1. α-cristobalite SiO2(101) with 4.9 single silanols per nm², band of the Hf-N stretch of N bonded to two C and Hf (mixed with the skeletal bend at N bonded to two C and Hf; symmetric N-C stretch of CH3 bonded to N; one mode per cell) at the reacting site before the step O-Hf(C5H5)(NMe2)(OH)* + H2O → O-Hf(C5H5)(OH)2* + HNMe2 (earlier: HfCp(NMe2)3 binds at O-H and loses NMe2 as HNMe2, then H2O replaces the grafted group's NMe2 with OH, releasing HNMe2), 1.6 nm² cell: r²SCAN+rVV10 (remark: such values missed their lab check in r2SCAN+rVV10) harmonic vibrational frequency 540 cm-1, harmonic frequency ω of the deuterated analog (D for H) 473 cm-1